We ran DFT (r2SCAN) on an O atom (bonded to 1 In, 1 Ga and 2 Zn; 3.71 Å from the defect) at an O vacancy holding one H (charge -1; as H on metal; the missing O was bonded to 1 In, 1 Ga and 2 Zn; nearest metals Zn at 1.6 Å, Zn at 1.9 Å, Ga at 2.2 Å, In at 2.6 Å and Ga at 3.0 Å) in a-InGaZnO$_4$ cooled at a rate of 3 × 10¹² K/s (remark: not checked against measurements; a learned potential made the glass; metals trap two of the electrons, and in HSE06 such forms are almost never as stable as charge +1; without the cell's charged background, about 0.2 eV higher per unit of positive charge; with the core hole its sign may differ) and found that its O 1s binding energy shift in the initial-state approximation, relative to the O mean in the pristine film is 0.25 eV and its change in the atom's initial-state O 1s binding energy on introducing the defect is -0.13 eV.